Computed values

Task: estimate the HSEsol result for ordered Hg0.4Cd0.6Se0.2S0.8 (I-4m2).
Answer: volume 25.4 Å³ per atom

Q: What does r2SCAN+rVV10 give for Cs8K8AgPb15Cl48 (P1)?
A: The volume is 32.5 Å³ per atom.

Task: estimate the r2SCAN+rVV10 result for chalcopyrite zinc silicon phosphide (I-42d).
Answer: volume 18.8 Å³ per atom

Q: What does r2SCAN+rVV10 give for In3PS3 (P3m1)?
A: The volume is 24.4 Å³ per atom.

Task: estimate the r2SCAN+rVV10 result for CsTeSe3 (P21/c).
Answer: volume 33.6 Å³ per atom

Q: What does r²SCAN give for Ca4TbO(BO3)3 (Cm)?
A: The volume is 12.4 Å³ per atom.

Q: What does r2SCANh give for ordered Sn0.5Si0.5NbP3O12 (R3)?
A: The volume is 13.2 Å³ per atom.

Task: estimate the r²SCAN result for BaRu2Ga2B (P4/mmm).
Answer: volume 18.1 Å³ per atom

Q: What does r2SCAN+U give for CrGeSbO6 (P42nm)?
A: The volume is 10.3 Å³ per atom.

Task: estimate the r²SCAN result for SrAu5Cd (I-4m2).
Answer: volume 20.6 Å³ per atom

Q: What does r2SCAN+rVV10 give for AuCd8In15Ge8As32 (I-4)?
A: The volume is 26.4 Å³ per atom.

Task: estimate the r²SCAN result for CaPdIn4 (Cmcm).
Answer: volume 23.6 Å³ per atom